First-principles data

[r²SCAN] Eu3MnO6 (R-3), 151Eu Mössbauer spectrum: isomer shift against EuF3 (Eu) = -2.1 mm/s
[r²SCAN] Eu2F2Te (No. 139), recoil-free γ-ray resonance absorption by europium-151: isomer shift against EuF3 (Eu) = -13.6 mm/s, quadrupole coupling (Eu) = 6.28 mm/s, field gradient Vzz (Eu) = 5.00 ×10²¹ V/m², field gradient's asymmetry (Eu) = 0.00
[r²SCAN] EuO4Re (No. 63), recoil-free γ-ray resonance absorption by europium-151: isomer shift against EuF3 (Eu) = -5.5 mm/s
[r²SCAN] EuMnOSe (Cmc21), 151Eu Mössbauer spectrum: isomer shift against EuF3 (Eu) = -11.4 mm/s, quadrupole coupling (Eu) = -18.70 mm/s, field gradient Vzz (Eu) = -14.9 ×10²¹ V/m², field gradient's asymmetry (Eu) = 0.75
[r²SCAN] EuGe2Na4S6 (No. 5), recoil-free γ-ray resonance absorption by europium-151: isomer shift against EuF3 (Eu) = -12.1 mm/s, quadrupole coupling (Eu) = -6.42 mm/s, field gradient Vzz (Eu) = -5.11 ×10²¹ V/m², field gradient's asymmetry (Eu) = 0.04
[r²SCAN] Al4Eu2Ge2Rh (No. 139), recoil-free γ-ray resonance absorption by europium-151: isomer shift against EuF3 (Eu) = -8.1 mm/s, quadrupole coupling (Eu) = 4.86 mm/s, field gradient Vzz (Eu) = 3.87 ×10²¹ V/m², field gradient's asymmetry (Eu) = 0.00
[r²SCAN] BaCl2EuH2O2 (No. 156), recoil-free γ-ray resonance absorption by europium-151: isomer shift against EuF3 (Eu) = -14.0 mm/s, quadrupole coupling (Eu) = 18.39 mm/s, field gradient Vzz (Eu) = 14.6 ×10²¹ V/m², field gradient's asymmetry (Eu) = 0.00
[r²SCAN+rVV10] Au2Bi2CaEu (No. 156), recoil-free γ-ray resonance absorption by europium-151: isomer shift against EuF3 (Eu) = -10.9 mm/s, quadrupole coupling (Eu) = 4.21 mm/s, field gradient Vzz (Eu) = 3.35 ×10²¹ V/m², field gradient's asymmetry (Eu) = 0.00